DFT results

We ran optB86b-vdW on a parallel-oriented MoS2 bilayer during a lateral shift of its top layer from AbA BcB to AbA CaC stacking (under a vertical pressure of 4 GPa, sites lettered from the bottom, anions in capitals) (remark: not checked against measurements; this method probably binds layers somewhat too strongly) and found that its energy barrier for interlayer sliding is 38.54 meV per unit cell and its interlayer sliding barrier per unit area is 4.454 meV/Å².